Calculated properties

monoclinic Li5NbO5 (space group C2/m, #12) by a fit to the RPA's screening (on r2SCAN's bands) -> range-separation parameter of the model dielectric function 1.34 Å⁻¹
Ca4MgO5 (space group C2/m) by a fit to the RPA's screening (on r2SCAN's bands) -> range-separation parameter of the model dielectric function 1.44 Å⁻¹
monoclinic Cu2Ga2STe3 (space group C2, #5) by a fit to the RPA's screening (on r2SCAN's bands) -> range-separation parameter of the model dielectric function 1.20 Å⁻¹
orthorhombic AsMgPSi (space group I212121, #24) by a fit to the RPA's screening (on r2SCAN's bands) -> range-separation parameter of the model dielectric function 1.18 Å⁻¹
tetragonal AgBSe2 (space group I-42d, #122) by a fit to the RPA's screening (on r2SCAN's bands) -> range-separation parameter of the model dielectric function 1.33 Å⁻¹
rhombohedral AlGaSb2 (space group R3m, #160) by a fit to the RPA's screening (on r2SCAN's bands) -> range-separation parameter of the model dielectric function 1.15 Å⁻¹
hexagonal In2P2Sr (space group P63/mmc, #194) by a fit to the RPA's screening (on r2SCAN's bands) -> range-separation parameter of the model dielectric function 1.20 Å⁻¹
BaAl2O4 (space group P6322) by a fit to the RPA's screening (on r2SCAN's bands) -> range-separation parameter of the model dielectric function 1.35 Å⁻¹